Simulation summary

Calculations on the Σ5 (310)[001] symmetric tilt coincidence-site-lattice boundary in CsCl-type IrAl with Co occupying the Al site (Al substitutional site, 1.3 Å off the boundary plane, 1 solute/0.85 nm²) with r2SCAN (remark: not checked against measurements) yield an energy change on moving the solute from a substitutional site in bulk IrAl to the segregation site of -0.09 eV.

Calculations on Si substitution for Al at the coincidence-lattice interface between IrAl(110) and O-terminated α-quartz SiO2(0001) (1.27 nm² of interface per solute atom, surface cell ratio 10:6, relative rotation 0°, residual SiO2 strain 1.4% / -0.6%) with r2SCAN (remark: not checked against measurements; an idealized interface, with no sites tried inside the SiO2; the partner has distorted; the host has moments that may be an artifact) yield a lowest segregation energy, referenced to a substitutional site in bulk IrAl (negative values favour segregation) of -1.39 eV.